hexagonal W2AlN [P6_3/mmc, no. 194], neutral tungsten vacancy defect (Vac_W), 32-atom cell
functional: optB88-vdW
near-Fermi-level density of states (DOS, window half-width ≈ 0.4 eV): 0.561 states/eV per atom

1T-HfS2, ultrathin sheet, 2 layers
functional: MS2
calculated lowest direct bandgap: 2.235 eV

tetragonal WGeSi(100) surface [I4mm, no. 107], 8.1 Å film
functional: DFT (PBEsol)
E_surf: 2.55 J/m²

orthorhombic YNi2Rh3 [Cmmm, no. 65]
functional: SevenNet-l3i5 (machine-learned potential)
remark: doubtful: the cell and its end members may not have kept one structure
mixing energy relative to YNi5 and YRh5 in the P6/mmm structure: -6.728 meV/atom

InBNP [R3m], S substituting for P, 14.3% S
functional: rev-vdW-DF2
calculated energy gap between occupied and unoccupied states: 0.000 eV

monoclinic BaSnS2 [P2_1/c, no. 14]
functional: HSE06@PBE
calculated lowest direct bandgap: 2.451 eV
lab value: band gap 2.4 eV (monoclinic)

tetragonal Zr2In3Al3 [P-4m2, no. 115], neutral aluminum on the indium site (Al_In) (next to 4 Al, 4 In and 4 Zr), 32-atom cell
functional: DFT (LDA)
near-Fermi-level density of states (DOS, window half-width ≈ 0.4 eV): 0.482 states/eV per atom

hexagonal TaSSe [P6_3mc, no. 186], ultrathin sheet, 1 layer
functional: vdW-DF-C09
cleavage energy: 0.56 J/m²

wurtzite ZnSe(10-10) surface, 6.9 Å film
functional: DFT (PBEsol)
electron affinity (EA): 3.83 eV
lab value: ZnSe (F-43m): electron affinity 4.09 eV (approximate value)

MgPbO2 [P4/nmm], (100) surface, 9.6 Å film
functional: PBEsol+D3(BJ)
remark: doubtful: it includes the strain energy of another functional's geometry
E_surf: 1.18 J/m²

Mo6PtAl [Pm-3], neutral Al-on-Pt antisite, 32-atom cell
functional: DFT (PBEsol)
near-Fermi-level density of states (DOS, window half-width ≈ 0.4 eV): 0.668 states/eV per atom

tetragonal SnSi2 [I-4m2, no. 119], aluminum replacing tin (Al_Sn), 1 in 10
functional: DFT (PBEsol)
energy of substitution: 0.34 eV